Calculated properties

- monoclinic Ti2HgI2Br2 (space group C2/m): revTPSS (remark: doubtful: it includes the strain energy of another functional's geometry) formation energy from the elements -0.86 eV per atom